With HISS, we obtain for the (100) Ni2La2Ca surface (space group Cmmm) (4.1 Å film) (remark: doubtful: it includes the strain energy of another functional's geometry) a surface energy of 0.8 J m-2.
Calculations on arsenic on the nitrogen site (AsN) in magnesium germanium nitride (space group I-42d) (1 in 20) with PET-OMat-S (machine-learned potential) yield a substitution energy of 2.9 eV.
With GGA-PBEsol, we obtain for the (100) RuHfPb2O6 surface (space group I4/m) (5.6 Å film) a calculated band gap of 0.2 eV.
With PBEsol+DMFT, we obtain for Mn6FeCo5 (space group Immm) a largest lasting magnetic moment of any d shell in the paramagnetic regime of 3.003 Bohr magnetons and a maximum equal-time d-shell moment of 3.299 Bohr magnetons.